Simulation summary

According to MACE-MPA-0 (machine-learned potential), MnFe (P6mm) has an energy relative to the P-3m1 ordering of 77.14 meV per atom.

At the DFT-PBEsol level, Pb2HgS2Cl2 (C2/m) shows a conduction-band effective mass of 0.51 m₀.

According to DFT-r2SCAN, Gd9ZnGa2 (Cmmm) has a ΔH_f of -0.28 eV per atom.

At the BEEF-vdW level, MgSc2CSn (P4/mmm) shows a mean atomic volume of 18.3 A^3/atom.

At the EAM (force field) level, Co4Ni3 (I4/mmm) shows an incompressibility of 179 GPa.

According to DFT-r2SCAN, GaScB2N4 (I-4m2) has a m_h* (harmonic average over directions) of 0.791 m₀.

At the PET-OMat-S (machine-learned potential) level, ScRhInAl4 (P4/mmm) (remark: without LO-TO splitting) shows a maximum zone-center phonon frequency (no LO-TO splitting) of 339 cm⁻¹.

At the DFT-PBEsol level, V2Cr2C3 (C2/m) (+1.5% biaxial strain in the (001) plane) shows a density of states N(E) averaged over approximately E_F ± 0.2 eV of 0.671 states/eV per atom, an elastic strain energy of 6.266 meV per atom and an average in-plane stress (tensile positive) of 7.276 GPa.

At the DFT-r2SCAN level, B2 MnPd (Pm-3m) (-2% biaxial strain in the (111) plane) (remark: not the ground state) shows a density of states N(E) averaged over approximately E_F ± 0.2 eV of 0.501 states/eV per atom, a spin polarization P close to the Fermi level of -46.17 %, a largest atomic spin magnetic moment of 4.122 μB, an elastic strain energy of 10.31 meV per atom and an average in-plane stress (tensile positive) of -5.712 GPa. In experiments on unstrained MnPd (P4/mmm), the ordered moment is 4.4 μB (for Mn, neutron diffraction).

At the HSE06+D3 level, Ga3AlTeSe3 (P3m1) (pressure: 3 GPa) shows a conduction-band effective mass of 0.40 m₀.

At the DFT-HSE06 level, BeNi2Si (P4/mmm) shows a ΔH_f of -0.46 eV per atom.

According to DFT (LDA), Fe2NiB2 (P4/mbm) has a density of states N(E) averaged over approximately E_F ± 0.2 eV of 0.806 states/eV per atom, a spin polarization P close to the Fermi level of -26.70 % and a largest atomic spin magnetic moment of 0.971 μB.

At the WC level, IrRh6In (P4/mmm) (+3% uniaxial strain along [001], other dimensions held) shows a density of states N(E) averaged over approximately E_F ± 0.2 eV of 0.965 states/eV per atom.

At the LAK level, TiCoSi (P-62m) shows a computed band-gap energy of 0.00 eV.

At the DFT-PBEsol level, Sc5HfLi4 (P4/mmm) (lattice fixed to that of Sc5HfCu4) shows a density of states N(E) averaged over approximately E_F ± 0.2 eV of 1.302 states/eV per atom, a Voigt–Reuss–Hill shear modulus of 30.53 GPa, an E_VRH of 80.64 GPa, an elastic stiffness coefficient c11 of 104.8 GPa, an elastic stiffness coefficient c12 of 57.91 GPa and an elastic stiffness coefficient c13 of 63.63 GPa.

At the DFT-PBEsol level, Co5Ni3 (I-4m2) shows a magnetization M of 1.27 μB/atom.

At the DFT-r2SCAN level, CaCdCu4O6 (P21/m) shows a mean bond length between the Cd site and its 6 nearest neighbours of 2.359 angstrom.

At the SevenNet-l3i5 (machine-learned potential) level, CoRu5Sn6 (C2/m) shows an incompressibility of 133 GPa.

According to DFT-PBEsol, Sr2AuAsO6 (C2/m) (-1.5% equibiaxial strain in (010)) has a m_h* (harmonic average over directions) of 2.734 m₀, an elastic strain energy of 4.183 meV per atom and an average in-plane stress (tensile positive) of -3.180 GPa.

According to rSCAN, CsNaMnH6 (F-43m) has a conduction-band effective mass of 2.62 m₀.

According to DFT-PBEsol, Al8P5As3 (Pm) (remark: doubtful) has an orientationally averaged electronic relative permittivity ε_r,∞ of 8.753 and a polarization-averaged long-wavelength refractive index of 2.958.

According to DFT-r2SCAN, Ti5Fe3 (Cmmm) has an incompressibility of 169 GPa.

At the DFT-r2SCAN level, Nb2MoIrO8 (Imm2) shows a magnetization M of 0.08 μB/atom.

At the DFT-PBEsol level, Ni4Al5 (P-1) (remark: without LO-TO splitting) shows a maximum zone-center phonon frequency (no LO-TO splitting) of 436 cm⁻¹.